Calculated properties

1. aqueous reaction H3PO4 + Sn(OH)3(OSnF(OH)2) → SnF(OH)2(OP(O)(OH)2) + Sn(OH)4, 1 M in pure H2O, no dissociation, no explicit solvent waters: ωB97M-V/SMD//B3LYP-D4 (remark: checked against only a few measurements) G(products) − G(reactants) at 25 °C -6.0 kJ/mol, electronic energy of reaction -0.3 kJ/mol
2. Q³ α-cristobalite SiO2(101) surface (4.9 SiOH nm⁻²), band of the bend of OH bonded to Al (the higher in wavenumber of 2 such; one mode per cell) at the reacting site before the step Al-O-H* + Hf(NMe2)4 → Al-O-Hf(NMe2)3* + HNMe2 (earlier: AlMe3 monomer binds at O-H and loses Me as CH4, then H2O replaces the grafted group's Me with OH, releasing CH4 (twice)), in-plane cell area of 1.6 nm²: PBEsol (remark: such values missed their lab check in r2SCAN+rVV10; less sure, as it couples to atoms that were held) harmonic frequency 692 cm⁻¹
3. (111)-oriented silicon in which every top surface atom carries one H atom, etch step (*Si)GeH2Cl + H(g) → *Si• + GeH3Cl(g) (H• breaking the last Ge-Si back bond, from the Ge side), simulation cell of 1.15 nm²: r²SCAN+rVV10 outward surface dipole change per cell from before to after the step, with any gas-phase product removed 0.18 e Å
4. amorphous indium gallium zinc oxide with an atomic ratio of In:Ga:Zn = 2:1:2, O atom (bonded to 2 In and 2 Zn; to 2 In and 1 Zn without the defect; 3.86 Å from the defect) at interstitial H (charge +1; as a hydroxyl; nearest metals In at 2.6 Å, In at 2.7 Å, Ga at 2.7 Å, In at 2.8 Å and In at 3.0 Å): r2SCAN (remark: such values missed their lab check; a learned potential made the glass) ¹⁷O QCC (C_Q) 3.70 MHz, electric-field-gradient (EFG) asymmetry η 0.41
5. magnesia, substitutional Sc on the Mg site, charge 0, spin 1/2, about D4h symmetry, nucleus: Mg with 6 O at 2.10 to 2.11 Å, 2.98 Å from the atom with the most spin, mean of 4 alike: DD-PBE0 on HSE06 geometries C_Q(²⁵Mg) 0.91 MHz, Voronoi atomic spin population ρ 0.010 electrons
6. aluminum nitride, substitutional Hf on the Al site, charge q = -1, electron spin 1, symmetry ≈ Cs: HSE06 (remark: the ground state is unsure) total net spin on aluminum atoms 0.68 electrons, total net spin on hafnium atoms 0.71 electrons, total net spin on nitrogen atoms 0.61 electrons
7. HZO (Pc, #7), pair made of substitutional Ta on the Hf site and substitutional Y on the Zr site, polar orthorhombic phase, Hf and Zr in alternate (001) planes, charge -1, spin 1/2, about C1 symmetry, nucleus: O with 1 Ta at 2.09 Å, 2 Zr at 2.13 to 2.25 Å and 1 Hf at 2.28 Å, 2.09 Å from the atom with the most spin: r²SCAN on HSE06 geometries electric quadrupole interaction constant eQV_zz/h of O-17 -1.60 MHz, Voronoi atomic spin population ρ 0.023 electrons
8. free-standing single-layer hexagonal BN, one impact of a neutral 25 eV Ar atom, incidence angle 0°, b = 0.71 Å from the top B and b = 0.73 Å from the top N, T_slab = 0 K, depth below the uppermost host atom, negative above: r²SCAN molecular dynamics (remark: one trajectory, not a mean) depth coordinate of the projectile at time 1.2 fs -3.42 Å, depth coordinate of the projectile at time 7.1 fs -2.77 Å, depth coordinate of the projectile at time 13 fs -2.13 Å, depth coordinate of the projectile at time 20.4 fs -1.42 Å, depth coordinate of the projectile at time 24.6 fs -1.13 Å, depth coordinate of the projectile at time 42.6 fs -0.79 Å
9. amorphous indium gallium zinc oxide with an atomic ratio of In:Ga:Zn = 1:4:1, O atom (bonded to 1 In, 1 Ga and 2 Zn; 3.07 Å from the defect) at interstitial H (charge -1; as H on metal; nearest metals In at 1.7 Å, Ga at 2.6 Å, In at 2.7 Å, Ga at 2.8 Å and Zn at 2.8 Å): HSE06 on r²SCAN geometries (remark: such values missed their lab check; a learned potential made the glass; usually not the lowest form at this charge) ¹⁷O QCC (C_Q) 3.53 MHz
10. 4H-silicon carbide, pair made of substitutional B on the Si site and substitutional Ga on the Si site, 4H host, defect of charge 0 at the Si site having 4 C atoms between 1.89 and 1.90 Å away: r2SCAN (remark: such values missed their lab check) initial-state C 1s core-level shift ΔE_B with respect to the perfect crystal for the atom at 1.2 Å from the defect centre 0.64 eV, initial-state C 1s core-level shift ΔE_B with respect to the perfect crystal for the atom at 2.3 Å from the defect centre 0.05 eV, initial-state C 1s core-level binding energy shift relative to pristine bulk for an atom 2.4 Å from the defect center (3rd highest value among 3 inequivalent site types at that distance) -0.31 eV, initial-state C 1s core-level binding energy shift relative to the pristine crystal for an atom 2.4 Å from the defect center (2nd highest value among 3 inequivalent site types at that distance) -0.20 eV, initial-state ΔE_B(C 1s), defective minus perfect crystal, for a single atom 2.4 Å from the defect centre (highest signed value of 3 site types there) 0.15 eV, Si 2p binding-energy shift from the defect-free crystal in the initial-state approximation (average of 2 atoms 2.6 Å from the defect center) -0.15 eV
11. gas-phase protolysis Ru(dmpd)2 + HI → Ru(dmpd)I + Hdmpd, Hdmpd: 2,4-dimethyl-1,3-pentadiene, dmpd: 2,4-dimethylpentadienyl: ωB97X-D3(BJ) bond length r(Ru–C) (reactant 1, reacting bond) 2.15 Å, MBO(Ru–C) for the reacting bond in the first reactant 2.79, Hirshfeld partial charge on the Ru atom of the first reactant 0.38 e, length of the hydrogen–iodine bond that reacts in the second reactant 1.61 Å, Mayer bond order of the reacting H-I bond in the second reactant 0.99
12. SiCl4 adsorbed on Ru/Si-terminated CsCl-type RuSi(110) precovered with 2.1 tmm per nm², 0.97 nm² cell, tmm: trimethylenemethane: r²SCAN+rVV10//rev-vdW-DF2 (remark: the same calculation in rev-vdW-DF2 missed its lab check on clean surfaces) adsorption energy E_ads (negative = bound) -0.49 eV, change in adsorption energy relative to the clean surface (positive = weaker binding) 0.03 eV
13. rutile SnO2 (P42/mnm), Hg on Sn's site, net spin 1 μB at charge -1 and 0 μB at charge -2: HSE06 (remark: such barriers missed their lab check, and real ones can be far lower) ΔE_b for electron capture, q = -1 (classical, from potential energy curves along the configuration coordinate) 0.01 eV, Marcus barrier height for electron trapping at the defect with charge -1 0.00 eV, activation barrier for capture of a hole at charge -2, Marcus model 0.57 eV
14. layer of O atoms adsorbed on the Ru(0001) surface, 10.5 oxygen atoms per square nanometer: BEEF-vdW on rescaled rev-vdW-DF2 geometries (remark: the same calculation in rev-vdW-DF2 missed its lab check on pure metals) average adsorption energy per O atom relative to H2O(g) − H2(g), negative if exothermic 0.01 eV
15. amorphous Ga-Zn-O with Ga:Zn = 1:2, Zn atom (bonded to 4 O; 3.23 Å from the defect) at an O vacancy (charge +2; the missing O was bonded to 4 Zn; nearest metals Zn at 2.4 Å, Zn at 2.5 Å, Zn at 2.7 Å, Zn at 2.8 Å and Zn at 3.2 Å): r2SCAN (remark: not checked against measurements; a learned potential made the glass; without the cell's charged background, about 0.2 eV higher per unit of positive charge; with the core hole its sign may differ) Zn 1s binding energy shift in the initial-state approximation, relative to the Zn mean in the pristine film -0.48 eV, ΔE_B(Zn 1s, initial state) with respect to the same site in the defect-free cell -0.56 eV
16. first transition state in the aqueous cleavage of the Si-C bond of Si(OH)F2-CH2SiH3 (a cluster model of SiC or SiCO) by two HF, 3 further explicit waters, etchant at 1 mol/L, its parts already together, associative path; at this point: Si-F forms and 4 H transfers: B3LYP-D4/C-PCM distance between the central Si and the leaving C 1.845 Å, imaginary-mode frequency ν_i (magnitude) 234 cm⁻¹, forming Si–F bond distance 2.134 Å, angle of the bond being formed to the leaving-group bond 84 deg